First-principles data

crystal	space group	system	theory	result
orthorhombic BiInSe	Pnma, #62	temperature: 600, bands: hse06, carriers: electrons, doping: 19	AMSET without the carriers' screening of phonons (r2SCAN's bands fitted to HSE06's, with spin-orbit coupling)	n-type carrier mobility at 600 K computed with AMSET 274 cm2/V·s; μ_e (AMSET, 600 K, second-best axis) 247 cm2/V·s; relative contribution of polar optical phonons to electron scattering in the pure crystal at 600 K 95 %; electron POP scattering rate at 600 K (undoped crystal) 37.4 per ps; μ_n from AMSET at 600 K and 10¹⁹ electrons/cm³ 197 cm2/V·s; n-type electrical conductivity from AMSET at a carrier density of 10¹⁹ cm⁻³ and T = 600 K 316 S/cm
chalcopyrite AgInTe₂	-	temperature: 600, bands: hse06, carriers: electrons, doping: 19	AMSET without the carriers' screening of phonons (r2SCAN's bands fitted to HSE06's, with spin-orbit coupling)	n-type carrier mobility at 600 K computed with AMSET 502 cm2/V·s; μ_e (AMSET, 600 K, second-best axis) 492 cm2/V·s; relative contribution of polar optical phonons to electron scattering in the pure crystal at 600 K 92 %; electron POP scattering rate at 600 K (undoped crystal) 30.7 per ps; μ_n from AMSET at 600 K and 10¹⁹ electrons/cm³ 277 cm2/V·s; n-type electrical conductivity from AMSET at a carrier density of 10¹⁹ cm⁻³ and T = 600 K 444 S/cm
monoclinic Cd₂ZnAsI₃	Pm, #6	-	AMSET without the carriers' screening of phonons (r2SCAN's bands fitted to HSE06's, with spin-orbit coupling)	n-type carrier mobility at 600 K computed with AMSET 48 cm2/V·s; AMSET-calculated power factor (PF) at 600 K, maximised over electron concentration 2.4 μW/(cm K²); thermoelectric power from AMSET for 10¹⁹ electrons/cm³ at 600 K -183 μV/K; maximum figure of merit zT under electron doping at 600 K using an assumed lattice thermal conductivity 0.13; μ_e (AMSET, 600 K, second-best axis) 47 cm2/V·s; electron POP scattering rate at 600 K (undoped crystal) 182.2 per ps
tetragonal CuAu₂TaTe₄	P-42m, #111	temperature: 600, bands: hse06, carriers: electrons, doping: 19	AMSET without the carriers' screening of phonons (r2SCAN's bands fitted to HSE06's, with spin-orbit coupling)	n-type carrier mobility at 600 K computed with AMSET 21 cm2/V·s; μ_e (AMSET, 600 K, second-best axis) 19 cm2/V·s; relative contribution of polar optical phonons to electron scattering in the pure crystal at 600 K 87 %; electron POP scattering rate at 600 K (undoped crystal) 51.8 per ps; μ_n from AMSET at 600 K and 10¹⁹ electrons/cm³ 15 cm2/V·s; n-type electrical conductivity from AMSET at a carrier density of 10¹⁹ cm⁻³ and T = 600 K 24 S/cm
half-Heusler TiNiSn	-	-	AMSET without the carriers' screening of phonons (r2SCAN's bands fitted to HSE06's, with spin-orbit coupling)	n-type carrier mobility at 600 K computed with AMSET 82 cm2/V·s; AMSET-calculated power factor (PF) at 600 K, maximised over electron concentration 75.1 μW/(cm K²); thermoelectric power from AMSET for 10¹⁹ electrons/cm³ at 600 K -434 μV/K; maximum figure of merit zT under electron doping at 600 K using an assumed lattice thermal conductivity 1.77; μ_e (AMSET, 600 K, second-best axis) 82 cm2/V·s; electron POP scattering rate at 600 K (undoped crystal) 32.6 per ps
PbSnS2	P21/c	temperature: 600, bands: hse06, carriers: electrons, doping: 19	AMSET without the carriers' screening of phonons (r2SCAN's bands fitted to HSE06's, with spin-orbit coupling)	n-type carrier mobility at 600 K computed with AMSET 32 cm2/V·s; μ_e (AMSET, 600 K, second-best axis) 30 cm2/V·s; relative contribution of polar optical phonons to electron scattering in the pure crystal at 600 K 98 %; electron POP scattering rate at 600 K (undoped crystal) 130.8 per ps; μ_n from AMSET at 600 K and 10¹⁹ electrons/cm³ 30 cm2/V·s; n-type electrical conductivity from AMSET at a carrier density of 10¹⁹ cm⁻³ and T = 600 K 48 S/cm
orthorhombic PbPtS₃	Pnma, #62	temperature: 600, bands: hse06, carriers: electrons, doping: 19	AMSET without the carriers' screening of phonons (r2SCAN's bands fitted to HSE06's, with spin-orbit coupling)	n-type carrier mobility at 600 K computed with AMSET 20 cm2/V·s; μ_e (AMSET, 600 K, second-best axis) 16 cm2/V·s; relative contribution of polar optical phonons to electron scattering in the pure crystal at 600 K 98 %; electron POP scattering rate at 600 K (undoped crystal) 141.8 per ps; μ_n from AMSET at 600 K and 10¹⁹ electrons/cm³ 19 cm2/V·s; n-type electrical conductivity from AMSET at a carrier density of 10¹⁹ cm⁻³ and T = 600 K 31 S/cm
rhombohedral Tl₃AsS₃	R3m, #160	temperature: 600, bands: hse06, carriers: electrons, doping: 19	AMSET without the carriers' screening of phonons (r2SCAN's bands fitted to HSE06's, with spin-orbit coupling)	n-type carrier mobility at 600 K computed with AMSET 12 cm2/V·s; μ_e (AMSET, 600 K, second-best axis) 9 cm2/V·s; relative contribution of polar optical phonons to electron scattering in the pure crystal at 600 K 95 %; electron POP scattering rate at 600 K (undoped crystal) 267.1 per ps; μ_n from AMSET at 600 K and 10¹⁹ electrons/cm³ 11 cm2/V·s; n-type electrical conductivity from AMSET at a carrier density of 10¹⁹ cm⁻³ and T = 600 K 18 S/cm
trigonal BaCu₂GeSe₄	P3₁21, #152	-	AMSET without the carriers' screening of phonons (r2SCAN's bands fitted to HSE06's, with spin-orbit coupling)	n-type carrier mobility at 600 K computed with AMSET 31 cm2/V·s; AMSET-calculated power factor (PF) at 600 K, maximised over electron concentration 10.7 μW/(cm K²); thermoelectric power from AMSET for 10¹⁹ electrons/cm³ at 600 K -359 μV/K; maximum figure of merit zT under electron doping at 600 K using an assumed lattice thermal conductivity 0.50; μ_e (AMSET, 600 K, second-best axis) 33 cm2/V·s; electron POP scattering rate at 600 K (undoped crystal) 93.6 per ps
orthorhombic LaScTe₃	Pnma, #62	temperature: 600, bands: hse06, carriers: electrons, doping: 19	AMSET without the carriers' screening of phonons (r2SCAN's bands fitted to HSE06's, with spin-orbit coupling)	n-type carrier mobility at 600 K computed with AMSET 3 cm2/V·s; μ_e (AMSET, 600 K, second-best axis) 3 cm2/V·s; relative contribution of polar optical phonons to electron scattering in the pure crystal at 600 K 96 %; electron POP scattering rate at 600 K (undoped crystal) 336.3 per ps; μ_n from AMSET at 600 K and 10¹⁹ electrons/cm³ 3 cm2/V·s; n-type electrical conductivity from AMSET at a carrier density of 10¹⁹ cm⁻³ and T = 600 K 4 S/cm
rhombohedral Li₆SnGeSb₆Te₁₄	R3, #146	temperature: 600, bands: hse06, carriers: electrons, doping: 19	AMSET without the carriers' screening of phonons (r2SCAN's bands fitted to HSE06's, with spin-orbit coupling)	n-type carrier mobility at 600 K computed with AMSET 31 cm2/V·s; μ_e (AMSET, 600 K, second-best axis) 24 cm2/V·s; relative contribution of polar optical phonons to electron scattering in the pure crystal at 600 K 88 %; electron POP scattering rate at 600 K (undoped crystal) 131.7 per ps; μ_n from AMSET at 600 K and 10¹⁹ electrons/cm³ 30 cm2/V·s; n-type electrical conductivity from AMSET at a carrier density of 10¹⁹ cm⁻³ and T = 600 K 49 S/cm
tetragonal SrPb₄Se₅	I4/m, #87	temperature: 600, bands: hse06, carriers: electrons, doping: 19	AMSET without the carriers' screening of phonons (r2SCAN's bands fitted to HSE06's, with spin-orbit coupling)	n-type carrier mobility at 600 K computed with AMSET 39 cm2/V·s; μ_e (AMSET, 600 K, second-best axis) 27 cm2/V·s; relative contribution of polar optical phonons to electron scattering in the pure crystal at 600 K 97 %; electron POP scattering rate at 600 K (undoped crystal) 171.0 per ps; μ_n from AMSET at 600 K and 10¹⁹ electrons/cm³ 38 cm2/V·s; n-type electrical conductivity from AMSET at a carrier density of 10¹⁹ cm⁻³ and T = 600 K 61 S/cm
CsKIn2Sb8	P2	temperature: 600, bands: hse06, carriers: electrons, doping: 19	AMSET without the carriers' screening of phonons (r2SCAN's bands fitted to HSE06's, with spin-orbit coupling)	n-type carrier mobility at 600 K computed with AMSET 21 cm2/V·s; μ_e (AMSET, 600 K, second-best axis) 19 cm2/V·s; relative contribution of polar optical phonons to electron scattering in the pure crystal at 600 K 87 %; electron POP scattering rate at 600 K (undoped crystal) 96.7 per ps; μ_n from AMSET at 600 K and 10¹⁹ electrons/cm³ 18 cm2/V·s; n-type electrical conductivity from AMSET at a carrier density of 10¹⁹ cm⁻³ and T = 600 K 29 S/cm
orthorhombic InSbSe	Pnma, #62	temperature: 600, bands: hse06, carriers: electrons, doping: 19	AMSET without the carriers' screening of phonons (r2SCAN's bands fitted to HSE06's, with spin-orbit coupling)	n-type carrier mobility at 600 K computed with AMSET 106 cm2/V·s; μ_e (AMSET, 600 K, second-best axis) 81 cm2/V·s; relative contribution of polar optical phonons to electron scattering in the pure crystal at 600 K 91 %; electron POP scattering rate at 600 K (undoped crystal) 61.5 per ps; μ_n from AMSET at 600 K and 10¹⁹ electrons/cm³ 84 cm2/V·s; n-type electrical conductivity from AMSET at a carrier density of 10¹⁹ cm⁻³ and T = 600 K 134 S/cm
tetragonal Tl₃InSe₄	I-42m, #121	temperature: 600, bands: hse06, carriers: electrons, doping: 19	AMSET without the carriers' screening of phonons (r2SCAN's bands fitted to HSE06's, with spin-orbit coupling)	n-type carrier mobility at 600 K computed with AMSET 20 cm2/V·s; μ_e (AMSET, 600 K, second-best axis) 18 cm2/V·s; relative contribution of polar optical phonons to electron scattering in the pure crystal at 600 K 98 %; electron POP scattering rate at 600 K (undoped crystal) 231.1 per ps; μ_n from AMSET at 600 K and 10¹⁹ electrons/cm³ 20 cm2/V·s; n-type electrical conductivity from AMSET at a carrier density of 10¹⁹ cm⁻³ and T = 600 K 31 S/cm
HgZnSnTe4	P-421m	temperature: 600, bands: hse06, carriers: electrons, doping: 19	AMSET without the carriers' screening of phonons (r2SCAN's bands fitted to HSE06's, with spin-orbit coupling)	n-type carrier mobility at 600 K computed with AMSET 35 cm2/V·s; μ_e (AMSET, 600 K, second-best axis) 45 cm2/V·s; relative contribution of polar optical phonons to electron scattering in the pure crystal at 600 K 96 %; electron POP scattering rate at 600 K (undoped crystal) 109.4 per ps; μ_n from AMSET at 600 K and 10¹⁹ electrons/cm³ 31 cm2/V·s; n-type electrical conductivity from AMSET at a carrier density of 10¹⁹ cm⁻³ and T = 600 K 49 S/cm
Au3SbS3	R3c	temperature: 600, bands: hse06, carriers: electrons, doping: 19	AMSET without the carriers' screening of phonons (r2SCAN's bands fitted to HSE06's, with spin-orbit coupling)	n-type carrier mobility at 600 K computed with AMSET 45 cm2/V·s; μ_e (AMSET, 600 K, second-best axis) 39 cm2/V·s; relative contribution of polar optical phonons to electron scattering in the pure crystal at 600 K 91 %; electron POP scattering rate at 600 K (undoped crystal) 69.3 per ps; μ_n from AMSET at 600 K and 10¹⁹ electrons/cm³ 39 cm2/V·s; n-type electrical conductivity from AMSET at a carrier density of 10¹⁹ cm⁻³ and T = 600 K 62 S/cm
orthorhombic CuSbTeSe	Pnma, #62	temperature: 600, bands: hse06, carriers: electrons, doping: 19	AMSET without the carriers' screening of phonons (r2SCAN's bands fitted to HSE06's, with spin-orbit coupling)	n-type carrier mobility at 600 K computed with AMSET 44 cm2/V·s; μ_e (AMSET, 600 K, second-best axis) 36 cm2/V·s; relative contribution of polar optical phonons to electron scattering in the pure crystal at 600 K 93 %; electron POP scattering rate at 600 K (undoped crystal) 75.5 per ps; μ_n from AMSET at 600 K and 10¹⁹ electrons/cm³ 40 cm2/V·s; n-type electrical conductivity from AMSET at a carrier density of 10¹⁹ cm⁻³ and T = 600 K 64 S/cm
monoclinic YScTe₂Se₂	P2₁/c, #14	temperature: 600, bands: hse06, carriers: electrons, doping: 19	AMSET without the carriers' screening of phonons (r2SCAN's bands fitted to HSE06's, with spin-orbit coupling)	n-type carrier mobility at 600 K computed with AMSET 50 cm2/V·s; μ_e (AMSET, 600 K, second-best axis) 1 cm2/V·s; relative contribution of polar optical phonons to electron scattering in the pure crystal at 600 K 66 %; electron POP scattering rate at 600 K (undoped crystal) 112.9 per ps; μ_n from AMSET at 600 K and 10¹⁹ electrons/cm³ 47 cm2/V·s; n-type electrical conductivity from AMSET at a carrier density of 10¹⁹ cm⁻³ and T = 600 K 75 S/cm
monoclinic Se₅S	P2/c, #13	temperature: 600, bands: hse06, carriers: electrons, doping: 19	AMSET without the carriers' screening of phonons (r2SCAN's bands fitted to HSE06's, with spin-orbit coupling)	n-type carrier mobility at 600 K computed with AMSET 72 cm2/V·s; μ_e (AMSET, 600 K, second-best axis) 36 cm2/V·s; relative contribution of polar optical phonons to electron scattering in the pure crystal at 600 K 52 %; electron POP scattering rate at 600 K (undoped crystal) 24.7 per ps; μ_n from AMSET at 600 K and 10¹⁹ electrons/cm³ 41 cm2/V·s; n-type electrical conductivity from AMSET at a carrier density of 10¹⁹ cm⁻³ and T = 600 K 66 S/cm
tetragonal InGaTe₅	I-4, #82	temperature: 600, carriers: electrons, doping: 19	AMSET, without screening, in r2SCAN with spin-orbit coupling	n-type carrier mobility at 600 K computed with AMSET 51 cm2/V·s; thermoelectric power from AMSET for 10¹⁹ electrons/cm³ at 600 K -379 μV/K; AMSET-calculated power factor (PF) at 600 K, maximised over electron concentration 25.2 μW/(cm K²)
Sr4PtAs2	I-42d	temperature: 600, bands: hse06, carriers: electrons, doping: 19	AMSET without the carriers' screening of phonons (r2SCAN's bands fitted to HSE06's, with spin-orbit coupling)	n-type carrier mobility at 600 K computed with AMSET 6 cm2/V·s; μ_e (AMSET, 600 K, second-best axis) 2 cm2/V·s; relative contribution of polar optical phonons to electron scattering in the pure crystal at 600 K 95 %; electron POP scattering rate at 600 K (undoped crystal) 281.1 per ps; μ_n from AMSET at 600 K and 10¹⁹ electrons/cm³ 6 cm2/V·s; n-type electrical conductivity from AMSET at a carrier density of 10¹⁹ cm⁻³ and T = 600 K 10 S/cm
orthorhombic ordered ZnAs₀.₅P₀.₅	Pca2₁, #29	temperature: 600, bands: hse06, carriers: electrons, doping: 19	AMSET without the carriers' screening of phonons (r2SCAN's bands fitted to HSE06's, with spin-orbit coupling)	n-type carrier mobility at 600 K computed with AMSET 139 cm2/V·s; μ_e (AMSET, 600 K, second-best axis) 140 cm2/V·s; relative contribution of polar optical phonons to electron scattering in the pure crystal at 600 K 95 %; electron POP scattering rate at 600 K (undoped crystal) 44.3 per ps; μ_n from AMSET at 600 K and 10¹⁹ electrons/cm³ 117 cm2/V·s; n-type electrical conductivity from AMSET at a carrier density of 10¹⁹ cm⁻³ and T = 600 K 187 S/cm
orthorhombic In₄S₃	Pnnm, #58	temperature: 600, bands: hse06, carriers: electrons, doping: 19	AMSET without the carriers' screening of phonons (r2SCAN's bands fitted to HSE06's, with spin-orbit coupling)	n-type carrier mobility at 600 K computed with AMSET 49 cm2/V·s; μ_e (AMSET, 600 K, second-best axis) 48 cm2/V·s; relative contribution of polar optical phonons to electron scattering in the pure crystal at 600 K 98 %; electron POP scattering rate at 600 K (undoped crystal) 140.5 per ps; μ_n from AMSET at 600 K and 10¹⁹ electrons/cm³ 47 cm2/V·s; n-type electrical conductivity from AMSET at a carrier density of 10¹⁹ cm⁻³ and T = 600 K 76 S/cm
orthorhombic BaMgCdSb₂	Pnma, #62	temperature: 600, bands: hse06, carriers: electrons, doping: 19	AMSET without the carriers' screening of phonons (r2SCAN's bands fitted to HSE06's, with spin-orbit coupling)	n-type carrier mobility at 600 K computed with AMSET 40 cm2/V·s; μ_e (AMSET, 600 K, second-best axis) 18 cm2/V·s; relative contribution of polar optical phonons to electron scattering in the pure crystal at 600 K 97 %; electron POP scattering rate at 600 K (undoped crystal) 126.8 per ps; μ_n from AMSET at 600 K and 10¹⁹ electrons/cm³ 38 cm2/V·s; n-type electrical conductivity from AMSET at a carrier density of 10¹⁹ cm⁻³ and T = 600 K 60 S/cm
rhombohedral KLi₄Mg₂Bi₂Sb	R3m, #160	temperature: 600, bands: hse06, carriers: electrons, doping: 19	AMSET without the carriers' screening of phonons (r2SCAN's bands fitted to HSE06's, with spin-orbit coupling)	n-type carrier mobility at 600 K computed with AMSET 21 cm2/V·s; μ_e (AMSET, 600 K, second-best axis) 30 cm2/V·s; relative contribution of polar optical phonons to electron scattering in the pure crystal at 600 K 93 %; electron POP scattering rate at 600 K (undoped crystal) 155.3 per ps; μ_n from AMSET at 600 K and 10¹⁹ electrons/cm³ 20 cm2/V·s; n-type electrical conductivity from AMSET at a carrier density of 10¹⁹ cm⁻³ and T = 600 K 32 S/cm
TlNbSe3	P21/c	temperature: 600, bands: hse06, carriers: electrons, doping: 19	AMSET without the carriers' screening of phonons (r2SCAN's bands fitted to HSE06's, with spin-orbit coupling)	n-type carrier mobility at 600 K computed with AMSET 6 cm2/V·s; μ_e (AMSET, 600 K, second-best axis) 1 cm2/V·s; relative contribution of polar optical phonons to electron scattering in the pure crystal at 600 K 96 %; electron POP scattering rate at 600 K (undoped crystal) 291.7 per ps; μ_n from AMSET at 600 K and 10¹⁹ electrons/cm³ 5 cm2/V·s; n-type electrical conductivity from AMSET at a carrier density of 10¹⁹ cm⁻³ and T = 600 K 9 S/cm
trigonal BiCdI₂	P-3m1, #164	temperature: 600, bands: hse06, carriers: electrons, doping: 19	AMSET without the carriers' screening of phonons (r2SCAN's bands fitted to HSE06's, with spin-orbit coupling)	n-type carrier mobility at 600 K computed with AMSET 20 cm2/V·s; μ_e (AMSET, 600 K, second-best axis) 27 cm2/V·s; relative contribution of polar optical phonons to electron scattering in the pure crystal at 600 K 93 %; electron POP scattering rate at 600 K (undoped crystal) 153.2 per ps; μ_n from AMSET at 600 K and 10¹⁹ electrons/cm³ 19 cm2/V·s; n-type electrical conductivity from AMSET at a carrier density of 10¹⁹ cm⁻³ and T = 600 K 115 S/cm
monoclinic InSbSe₃	C2/m, #12	temperature: 600, bands: hse06, carriers: electrons, doping: 19	AMSET without the carriers' screening of phonons (r2SCAN's bands fitted to HSE06's, with spin-orbit coupling)	n-type carrier mobility at 600 K computed with AMSET 41 cm2/V·s; μ_e (AMSET, 600 K, second-best axis) 47 cm2/V·s; relative contribution of polar optical phonons to electron scattering in the pure crystal at 600 K 99 %; electron POP scattering rate at 600 K (undoped crystal) 143.8 per ps; μ_n from AMSET at 600 K and 10¹⁹ electrons/cm³ 38 cm2/V·s; n-type electrical conductivity from AMSET at a carrier density of 10¹⁹ cm⁻³ and T = 600 K 60 S/cm
RaCu2SnTe4	P3121	temperature: 600, bands: hse06, carriers: electrons, doping: 19	AMSET without the carriers' screening of phonons (r2SCAN's bands fitted to HSE06's, with spin-orbit coupling)	n-type carrier mobility at 600 K computed with AMSET 20 cm2/V·s; μ_e (AMSET, 600 K, second-best axis) 23 cm2/V·s; relative contribution of polar optical phonons to electron scattering in the pure crystal at 600 K 96 %; electron POP scattering rate at 600 K (undoped crystal) 83.4 per ps; μ_n from AMSET at 600 K and 10¹⁹ electrons/cm³ 17 cm2/V·s; n-type electrical conductivity from AMSET at a carrier density of 10¹⁹ cm⁻³ and T = 600 K 28 S/cm
tetragonal AgCuAl₂Se₄	I-42m, #121	-	AMSET without the carriers' screening of phonons (r2SCAN's bands fitted to HSE06's, with spin-orbit coupling)	n-type carrier mobility at 600 K computed with AMSET 166 cm2/V·s; AMSET-calculated power factor (PF) at 600 K, maximised over electron concentration 5.6 μW/(cm K²); thermoelectric power from AMSET for 10¹⁹ electrons/cm³ at 600 K -177 μV/K; maximum figure of merit zT under electron doping at 600 K using an assumed lattice thermal conductivity 0.27; μ_e (AMSET, 600 K, second-best axis) 176 cm2/V·s; electron POP scattering rate at 600 K (undoped crystal) 53.2 per ps
K2AuP	Cmcm	temperature: 600, bands: hse06, carriers: electrons, doping: 19	AMSET without the carriers' screening of phonons (r2SCAN's bands fitted to HSE06's, with spin-orbit coupling)	n-type carrier mobility at 600 K computed with AMSET 19 cm2/V·s; μ_e (AMSET, 600 K, second-best axis) 8 cm2/V·s; relative contribution of polar optical phonons to electron scattering in the pure crystal at 600 K 97 %; electron POP scattering rate at 600 K (undoped crystal) 260.0 per ps; μ_n from AMSET at 600 K and 10¹⁹ electrons/cm³ 17 cm2/V·s; n-type electrical conductivity from AMSET at a carrier density of 10¹⁹ cm⁻³ and T = 600 K 28 S/cm